amorphous ternary oxide containing indium and gallium in a mole ratio of 1 to 5, O atom (bonded to 3 Ga at 1.88 to 1.92 Å), quenched sample no. 7, free of defects | HSE06 on r²SCAN geometries (remark: such values missed their lab check; a learned potential made the glass) | ¹⁷O NMR quadrupolar coupling parameter C_Q: 3.82 MHz
non-crystalline In–Ga–Zn oxide with [In]:[Ga]:[Zn] = 5:1:6, O atom (neighbours Zn at 1.93 Å (which has 4 O), Zn at 2.10 Å (4 O), In at 2.13 Å (5 O), In at 2.42 Å (4 O); 3.05 Å from the defect) at an O vacancy with one H 2.5 Å away (charge -1; as H on metal; the missing O was bonded to 2 In and 2 Zn; the metals nearest to the vacant site are In at 1.6 Å, In at 1.9 Å, In at 2.5 Å, Zn at 2.5 Å and Zn at 2.8 Å) | r2SCAN (remark: such values missed their lab check; a learned potential made the glass; it may ionize in a larger cell; metals trap two of the electrons, and in HSE06 such forms are almost never as stable as charge +1; includes a lasting rearrangement of the glass) | ¹⁷O NMR quadrupolar coupling parameter C_Q: -2.51 MHz | EFG asymmetry parameter η: 0.65
amorphous InGaZnO4 quenched at 3 K/ps, O atom (bonded to 3 In and 1 Ga; 3.32 Å from the defect) at interstitial H (charge +1; as a hydroxyl; nearest metals Zn at 2.3 Å, Zn at 2.4 Å, Zn at 2.5 Å, Ga at 2.6 Å and In at 2.9 Å) | r2SCAN (remark: such values missed their lab check; a learned potential made the glass; includes a lasting rearrangement of the glass) | ¹⁷O NMR quadrupolar coupling parameter C_Q: -2.65 MHz | EFG asymmetry parameter η: 0.52
amorphous ternary oxide containing indium and zinc in a mole ratio of 2 to 1, O atom (bonded to 2 In and 2 Zn; 3.06 Å from the defect) at an O vacancy holding one H (charge +1; as H on metal; the missing O was bonded to 3 In; nearest metals In at 2.0 Å, In at 2.3 Å, In at 3.4 Å, In at 3.6 Å and In at 3.8 Å) | LAK on r²SCAN geometries (remark: such values missed their lab check; a learned potential made the glass) | ¹⁷O NMR quadrupolar coupling parameter C_Q: 3.62 MHz
amorphous In-Ga-Zn oxide (In:Ga:Zn = 2:1:3), O atom (bonded to 1 In, 1 Ga and 1 Zn; 2.69 Å from the defect) at interstitial H (charge -1; as H on metal; nearest metals Zn at 1.7 Å, Zn at 1.9 Å, Zn at 2.5 Å, Zn at 2.8 Å and Zn at 3.1 Å) | HSE06 on r²SCAN geometries (remark: such values missed their lab check; a learned potential made the glass; usually not the lowest form at this charge; includes a lasting rearrangement of the glass) | ¹⁷O NMR quadrupolar coupling parameter C_Q: 4.49 MHz
amorphous ternary oxide containing gallium and zinc in a mole ratio of 5 to 1, O atom (bonded to 3 Ga; 2.55 Å from the defect) at interstitial H (charge -1; as H on metal; nearest metals Ga at 1.7 Å, Ga at 1.8 Å, Ga at 2.8 Å, Ga at 3.0 Å and Ga at 3.6 Å) | r2SCAN (remark: such values missed their lab check; a learned potential made the glass; usually not the lowest form at this charge; includes a lasting rearrangement of the glass) | ¹⁷O NMR quadrupolar coupling parameter C_Q: 4.68 MHz | EFG asymmetry parameter η: 0.65
amorphous ternary oxide containing indium and gallium in a mole ratio of 1 to 2, O atom (bonded to 2 In and 2 Ga at 1.94 to 2.36 Å), quenched sample no. 7, free of defects | HSE06 on r²SCAN geometries (remark: such values missed their lab check; a learned potential made the glass; the sign means little, as η is near 1) | ¹⁷O NMR quadrupolar coupling parameter C_Q: -2.34 MHz
In2O3 in the amorphous state, O atom (bonded to 3 In; 2.69 Å from the defect) at interstitial H (charge -1; as a hydroxyl; nearest metals In at 2.6 Å, In at 2.7 Å, In at 2.9 Å, In at 3.2 Å and In at 3.2 Å) | r2SCAN (remark: such values missed their lab check; a learned potential made the glass; metals trap two of the electrons, and in HSE06 such forms are almost never as stable as charge +1; includes a lasting rearrangement of the glass) | ¹⁷O NMR quadrupolar coupling parameter C_Q: 3.85 MHz | EFG asymmetry parameter η: 0.80
amorphous ternary oxide containing indium and gallium in a mole ratio of 2 to 1, O atom (bonded to 2 In and 1 Ga; 3.99 Å from the defect) at an O vacancy with one H 4.1 Å away (charge -1; as H on metal; the missing O was bonded to 1 In and 2 Ga; the metals nearest to the vacant site are In at 1.6 Å, In at 1.6 Å, In at 2.9 Å, In at 3.2 Å and Ga at 3.5 Å) | r2SCAN (remark: such values missed their lab check; a learned potential made the glass; metals trap two of the electrons, and in HSE06 such forms are almost never as stable as charge +1) | ¹⁷O NMR quadrupolar coupling parameter C_Q: 5.59 MHz | EFG asymmetry parameter η: 0.10
amorphous ternary oxide containing gallium and zinc in a mole ratio of 1 to 2, O atom (neighbours Ga at 1.81 Å (which has 4 O), Ga at 1.82 Å (4 O), Zn at 2.01 Å (4 O); 3.4 Å from the defect) at an O vacancy holding one H (charge +1; as H on metal; the missing O was bonded to 1 Ga and 3 Zn; nearest metals Zn at 1.8 Å, Zn at 1.9 Å, Zn at 2.8 Å, Ga at 3.0 Å and Zn at 3.2 Å) | LAK on r²SCAN geometries (remark: such values missed their lab check; a learned potential made the glass; includes a lasting rearrangement of the glass) | ¹⁷O NMR quadrupolar coupling parameter C_Q: 4.35 MHz | EFG asymmetry parameter η: 0.79
amorphous In-Ga-Zn oxide (In:Ga:Zn = 3:1:1), O atom (bonded to 2 In and 2 Zn; 2.84 Å from the defect) at interstitial H (charge -1; as H on metal; nearest metals In at 1.9 Å, In at 2.2 Å, Ga at 2.8 Å, Zn at 2.9 Å and In at 2.9 Å) | HSE06 on r²SCAN geometries (remark: such values missed their lab check; a learned potential made the glass; usually not the lowest form at this charge) | ¹⁷O NMR quadrupolar coupling parameter C_Q: -1.76 MHz
non-crystalline In–Ga–Zn oxide with [In]:[Ga]:[Zn] = 1:2:1, O atom (bonded to 2 In, 1 Ga and 1 Zn; 3.44 Å from the defect) at interstitial H (charge +1; as a hydroxyl; nearest metals Zn at 2.3 Å, In at 2.4 Å, Ga at 2.6 Å, In at 2.6 Å and Ga at 2.8 Å) | r2SCAN (remark: such values missed their lab check; a learned potential made the glass) | ¹⁷O NMR quadrupolar coupling parameter C_Q: 1.27 MHz | EFG asymmetry parameter η: 0.54
non-crystalline In–Ga–Zn oxide with [In]:[Ga]:[Zn] = 1:4:1, O atom (bonded to 1 In, 1 Ga and 1 Zn; 3.39 Å from the defect) at interstitial H (charge -1; as a hydroxyl; nearest metals Ga at 2.4 Å, In at 2.4 Å, Ga at 2.5 Å, Zn at 2.6 Å and Ga at 2.7 Å) | HSE06 on r²SCAN geometries (remark: such values missed their lab check; a learned potential made the glass; metals trap two of the electrons, and in HSE06 such forms are almost never as stable as charge +1) | ¹⁷O NMR quadrupolar coupling parameter C_Q: 4.94 MHz
amorphous ternary oxide containing indium and zinc in a mole ratio of 5 to 1, O atom (neighbours In at 2.08 Å (which has 4 O), In at 2.10 Å (5 O), In at 2.17 Å (6 O); 2.49 Å from the defect) at interstitial H (charge -1; as H on metal; nearest metals In at 1.8 Å, In at 1.9 Å, In at 2.1 Å, Zn at 3.1 Å and In at 3.4 Å) | r2SCAN (remark: such values missed their lab check; a learned potential made the glass; the structure isn't a minimum in HSE06; usually not the lowest form at this charge) | ¹⁷O NMR quadrupolar coupling parameter C_Q: 5.43 MHz | EFG asymmetry parameter η: 0.37
non-crystalline In–Ga–Zn oxide with [In]:[Ga]:[Zn] = 3:2:1, O atom (bonded to 2 In, 1 Ga and 1 Zn; to 1 In, 1 Ga and 1 Zn without the defect; 3.67 Å from the defect) at interstitial H (charge +1; as a hydroxyl; nearest metals Ga at 2.5 Å, In at 2.7 Å, Zn at 2.8 Å, Ga at 3.1 Å and In at 3.1 Å) | LAK on r²SCAN geometries (remark: such values missed their lab check; a learned potential made the glass; includes a lasting rearrangement of the glass) | ¹⁷O NMR quadrupolar coupling parameter C_Q: 1.91 MHz
amorphous ternary oxide containing gallium and zinc in a mole ratio of 1 to 1, O atom (bonded to 1 Ga and 2 Zn; 3.21 Å from the defect) at interstitial H (charge -1; as H on metal; nearest metals Ga at 1.6 Å, Zn at 1.7 Å, Zn at 2.7 Å, Ga at 2.7 Å and Ga at 3.2 Å) | HSE06 on r²SCAN geometries (remark: such values missed their lab check; a learned potential made the glass; usually not the lowest form at this charge; includes a lasting rearrangement of the glass) | ¹⁷O NMR quadrupolar coupling parameter C_Q: 5.78 MHz
amorphous ternary oxide containing indium and zinc in a mole ratio of 1 to 2, O atom (bonded to 3 In and 1 Zn; 3.93 Å from the defect) at an O vacancy holding two H (charge +2; as one H on metal and a hydroxyl; the missing O was bonded to 1 In and 3 Zn; nearest metals Zn at 1.9 Å, Zn at 2.0 Å, In at 2.2 Å, Zn at 2.2 Å and Zn at 2.8 Å) | LAK on r²SCAN geometries (remark: such values missed their lab check; a learned potential made the glass; the sign means little, as η is near 1) | ¹⁷O NMR quadrupolar coupling parameter C_Q: 2.51 MHz
amorphous ternary oxide containing gallium and zinc in a mole ratio of 2 to 1, O atom (bonded to 1 Ga and 2 Zn; 3.82 Å from the defect) at an O vacancy (charge 0; the missing O was bonded to 3 Ga; nearest metals Ga at 1.6 Å, Ga at 1.7 Å, Zn at 3.4 Å, Zn at 3.4 Å and Ga at 3.5 Å) | r2SCAN (remark: such values missed their lab check; a learned potential made the glass; includes a lasting rearrangement of the glass) | ¹⁷O NMR quadrupolar coupling parameter C_Q: 5.44 MHz | EFG asymmetry parameter η: 0.33
amorphous ternary oxide containing gallium and zinc in a mole ratio of 1 to 5, O atom (bonded to 1 Ga and 3 Zn; 3.81 Å from the defect) at interstitial H (charge +1; as a hydroxyl; nearest metals Zn at 2.5 Å, Ga at 2.5 Å, Zn at 2.5 Å, Zn at 2.6 Å and Zn at 2.7 Å) | HSE06 on r²SCAN geometries (remark: such values missed their lab check; a learned potential made the glass) | ¹⁷O NMR quadrupolar coupling parameter C_Q: -3.06 MHz